DFT results

At the r2SCAN+rVV10 level, a surface O atom (bonded to Si, and to Hf of the adsorbate; accepting an H bond from O; 0.4 Å below the adsorbate-free surface's top heavy atom) beside reacted Hf(NEtMe)4 (turned into C12H33HfN4 (with H from the slab, on O)) on amorphous SiO2 surface at a coverage of 4.1 OH per nm² (coverage 0.69 per nm²) (remark: one small patch, and a learned potential made the glass; the surface is metastable, as it has a lower form; other products may be lower) shows an O–Si bond length of 1.59 Å, a length of the O-Hf bond to the adsorbed species of 2.22 Å and a H-bond distance as acceptor, measured to the H on the donor O of 1.54 Å.